| crystal | space group | method | G-modulus [GPa] | Young's modulus E [GPa] |
|---|---|---|---|---|
| RbHfTa$_{16}$Bi$_{2}$ | P4mm | DFT (r2SCAN) | 44 | 119 |
| TlTaO$_{3}$ | Pm$\bar{3}$m | DFT-PBEsol | 110 | 281 |
| Hf3GaB3Bi2 | P321 | DFT-PBEsol | 26 | 68 |
| Ra6Pt2Se | C2/m | DFT (r2SCAN) | 6 | 15 |